compound; space group; system; method; remark; result
ruthenium metal; No. 194; cleavage along the (0001) plane, cut between atomic planes 2.13 Å apart; PBEsol on rescaled r2SCAN geometries; not checked against measurements; "Griffith work of fracture after relaxation in a 1×1 in-plane cell (both fracture surfaces together) 6.09 J/m^2; unrelaxed work of separation (both surfaces combined) 6.25 J/m^2; ideal cleavage strength (rigid separation, estimated at the opening where the r2SCAN stress peaks) 42.3 GPa"
gallium(III) phosphide; No. 216; cleavage along the (110) plane, cut between atomic planes 1.93 Å apart, with Ga and P outermost on both sides; r2SCAN; not checked against measurements; "Griffith work of fracture after relaxation in a 1×1 in-plane cell (both fracture surfaces together) 1.829 J/m^2; unrelaxed work of separation (both surfaces combined) 2.95 J/m^2; theoretical cohesive strength for rigid-block separation 19.8 GPa; critical opening δc at peak cohesive stress 0.6 angstrom; unrelaxed cleavage energy per broken bond 1.94 eV"
zinc metal; No. 194; cleavage along the (10-10) plane, cut between atomic planes 1.51 Å apart; r2SCAN+rVV10 on r2SCAN geometries; "not checked against measurements; may depend on the slab's thickness"; Griffith work of fracture after relaxation in a 1×1 in-plane cell (both fracture surfaces together) 2.18 J/m^2
nickel monoaluminide; No. 221; cleavage along the (111) plane, cut between atomic planes 0.83 Å apart, with Ni outermost on one side and Al on the other; r2SCAN; not checked against measurements; "Griffith work of fracture after relaxation in a 1×1 in-plane cell (both fracture surfaces together) 4.51 J/m^2; unrelaxed work of separation (both surfaces combined) 4.84 J/m^2; theoretical cohesive strength for rigid-block separation 29.6 GPa; critical opening δc at peak cohesive stress 0.6 angstrom; unrelaxed cleavage energy per broken bond 0.36 eV"
Cu; Fm-3m; cleavage through a sheet of Cr on Cu sites in the (111) plane, 4.52 Cr per nm² or 1 per 4 primitive cells of the plane, neutral cell, cut between atomic planes 2.06 Å apart; RPBE on rescaled r2SCAN geometries; not checked against measurements; relaxed work of separation W_sep (both surfaces combined) 2.30 J/m^2
Co; P63/mmc; cleavage through a sheet of S on Co sites in the (0001) plane, 4.78 S per nm² or 1 per 4 primitive cells of the plane, neutral cell, cut between atomic planes 1.98 Å apart; r2SCAN+rVV10 on rescaled PBEsol geometries; not checked against measurements; relaxed work of separation W_sep (both surfaces combined) 3.46 J/m^2
rhodium aluminide; No. 221; cleavage along the (111) plane, cut between atomic planes 0.86 Å apart, with Al outermost on one side and Rh on the other; r2SCAN; not checked against measurements; "Griffith work of fracture after relaxation in a 1×1 in-plane cell (both fracture surfaces together) 4.90 J/m^2; unrelaxed work of separation (both surfaces combined) 5.25 J/m^2; theoretical cohesive strength for rigid-block separation 30.7 GPa; critical opening δc at peak cohesive stress 0.6 angstrom; unrelaxed cleavage energy per broken bond 0.42 eV"
elemental silver; No. 225; cleavage along the (111) plane, cut between atomic planes 2.37 Å apart; RPBE on rescaled r2SCAN geometries; not checked against measurements; "Griffith work of fracture after relaxation in a 1×1 in-plane cell (both fracture surfaces together) 1.112 J/m^2; unrelaxed work of separation (both surfaces combined) 1.114 J/m^2; ideal cleavage strength (rigid separation, estimated at the opening where the r2SCAN stress peaks) 8.53 GPa"
TaN; P-6m2; cleavage on the (11-22) plane, WC-type structure, cut between atomic planes 1.03 Å apart, with Ta and N outermost on both sides; r2SCAN+rVV10 on r2SCAN geometries; not checked against measurements; "Griffith work of fracture after relaxation in a 1×1 in-plane cell (both fracture surfaces together) 7.49 J/m^2; unrelaxed work of separation (both surfaces combined) 8.27 J/m^2; ideal cleavage strength (rigid separation, estimated at the opening where the r2SCAN stress peaks) 62.1 GPa"
metallic rhodium; No. 225; cleavage along the (100) plane, cut between atomic planes 1.90 Å apart; PBEsol on rescaled r2SCAN geometries; not checked against measurements; "Griffith work of fracture after relaxation in a 1×1 in-plane cell (both fracture surfaces together) 5.69 J/m^2; unrelaxed work of separation (both surfaces combined) 5.82 J/m^2; ideal cleavage strength (rigid separation, estimated at the opening where the r2SCAN stress peaks) 39.4 GPa"
ruthenium monosilicide; No. 221; cleavage along the (111) plane, cut between atomic planes 0.84 Å apart, with Ru outermost on one side and Si on the other; RPBE on rescaled r2SCAN geometries; not checked against measurements; "Griffith work of fracture after relaxation in a 1×1 in-plane cell (both fracture surfaces together) 3.61 J/m^2; unrelaxed work of separation (both surfaces combined) 4.13 J/m^2; ideal cleavage strength (rigid separation, estimated at the opening where the r2SCAN stress peaks) 28.3 GPa"
RuAl; Pm-3m; cleavage on the (100) plane, cut between atomic planes 1.49 Å apart, with Ru outermost on one side and Al on the other, reconstructed in a cell of 4.22 × 4.22 Å; r2SCAN+rVV10 on r2SCAN geometries; "not checked against measurements; r2SCAN probably overstates the clean faces' magnetism"; relaxed cleavage energy (sum over both faces, most stable structure found in r2SCAN) 6.09 J/m^2
melt-quenched TaN film of about 10 Å thickness between two fcc Al(111) crystals; -; the lowest in energy of 3 small samples, listed from the bottom up, close-packed rows parallel, the two leads twinned; PBEsol; "the same calculation in r2SCAN missed its lab check; a learned potential made the glass; the film is partly ordered; the parted faces rebuild"; W_sep (relaxed) at the weakest rigid cut 1.64 J/m^2
aluminium; No. 225; cleavage along a (111) plane doped with Pb at Al sites, 3.63 Pb per nm² or 1 per 4 primitive cells of the plane, neutral cell, cut between atomic planes 2.30 Å apart; PBEsol on rescaled r2SCAN geometries; not checked against measurements; relaxed work of separation W_sep (both surfaces combined) 1.002 J/m^2
elemental iron; No. 229; cleavage along a (110) plane doped with Cu at Fe sites, 4.55 Cu per nm² or 1 per 4 primitive cells of the plane, neutral cell, cut between atomic planes 1.97 Å apart; r2SCAN+rVV10 on rescaled PBEsol geometries; not checked against measurements; relaxed work of separation W_sep (both surfaces combined) 5.27 J/m^2
titanium monocarbide; No. 225; cleavage along the (311) plane, cut between atomic planes 0.65 Å apart, with C outermost on one side and Ti on the other, reconstructed in a cell of 5.30 × 6.12 Å at 107°; PBEsol on rescaled r2SCAN geometries; "not checked against measurements; may be of another magnetic state; may depend on the slab's thickness"; relaxed cleavage energy (sum over both faces, most stable structure found in r2SCAN) 5.68 J/m^2
MoSi2; I4/mmm; cleavage on the (001) plane, C11b structure, cut between atomic planes 1.33 Å apart, with Si outermost on both sides; PBEsol on rescaled r2SCAN geometries; not checked against measurements; "Griffith work of fracture after relaxation in a 1×1 in-plane cell (both fracture surfaces together) 5.27 J/m^2; unrelaxed work of separation (both surfaces combined) 5.36 J/m^2; ideal cleavage strength (rigid separation, estimated at the opening where the r2SCAN stress peaks) 36.1 GPa"
germanium monotelluride; No. 160; cleavage along the (11-20) plane, polar rhombohedral structure, with a stepped cut in a cell of 6.08 × 8.81 Å at 94°; r2SCAN+rVV10 on r2SCAN geometries; not checked against measurements; relaxed cleavage energy (sum over both faces, most stable structure found in r2SCAN) 0.974 J/m^2
Ir; Fm-3m; cleavage on the (310) plane, with a stepped cut in a cell of 7.19 × 7.19 Å at 115°; RPBE on rescaled r2SCAN geometries; not checked against measurements; relaxed cleavage energy (sum over both faces, most stable structure found in r2SCAN) 5.50 J/m^2
molybdenum; No. 229; cleavage along the (211) plane, cut between atomic planes 1.29 Å apart; PBEsol on rescaled r2SCAN geometries; not checked against measurements; "Griffith work of fracture after relaxation in a 1×1 in-plane cell (both fracture surfaces together) 6.52 J/m^2; unrelaxed work of separation (both surfaces combined) 7.12 J/m^2; ideal cleavage strength (rigid separation, estimated at the opening where the r2SCAN stress peaks) 40.2 GPa"
zirconium boride; No. 191; cleavage along the (0001) plane, AlB2-type structure, cut between atomic planes 1.78 Å apart, with Zr outermost on one side and B on the other; r2SCAN+rVV10 on r2SCAN geometries; "not checked against measurements; r2SCAN probably overstates the clean faces' magnetism"; "Griffith work of fracture after relaxation in a 1×1 in-plane cell (both fracture surfaces together) 8.55 J/m^2; unrelaxed work of separation (both surfaces combined) 8.76 J/m^2; ideal cleavage strength (rigid separation, estimated at the opening where the r2SCAN stress peaks) 49.4 GPa"
titanium disilicide; No. 70; cleavage along the (010) plane, C54 structure, axes b < a < c, cut between atomic planes 1.20 Å apart, with Ti and Si outermost on both sides; r2SCAN; not checked against measurements; "Griffith work of fracture after relaxation in a 1×1 in-plane cell (both fracture surfaces together) 4.30 J/m^2; unrelaxed work of separation (both surfaces combined) 4.58 J/m^2; theoretical cohesive strength for rigid-block separation 32.7 GPa; critical opening δc at peak cohesive stress 0.6 angstrom; unrelaxed cleavage energy per broken bond 0.56 eV"
elemental silicon; No. 227; cleavage along the (100) plane, cut between atomic planes 1.36 Å apart, reconstructed in a cell of 7.69 × 7.69 Å; PBEsol on rescaled r2SCAN geometries; "not checked against measurements; may be of another magnetic state"; relaxed cleavage energy (sum over both faces, most stable structure found in r2SCAN) 2.68 J/m^2
Bi; R-3m; cleavage on the (01-12) plane, A7 structure, cut between atomic planes 3.07 Å apart; PBEsol on rescaled r2SCAN geometries; "not checked against measurements; may depend on the slab's thickness"; Griffith work of fracture after relaxation in a 1×1 in-plane cell (both fracture surfaces together) 0.668 J/m^2